threefold-coordinated Ge atom with one dangling bond and three O neighbours, near the interface between GeO2 and Ge(001), 3.7 Å into the amorphous GeO2 from interface 2, total charge 0, reaction: Ge• + H2O → Ge-OH + H
functional: HISS
remark: one path at one site in one model; the released atom ends up bonded, not free; the reactants have a lower arrangement; not checked against measurements
initial-state energy relative to the isolated neutral dangling bond and gas-phase H2O: -0.16 eV